1. bare (110) face of AlAs, reaction Sb2(g) → Sb2* (adsorption of a growth species), simulation box cross-sectional area: 1.36 nm2: r2SCAN+rVV10 shortest bond from the adsorbed Sb to the surface's As 2.77 Å, shortest bond from the adsorbed Sb to the surface's Al 2.66 Å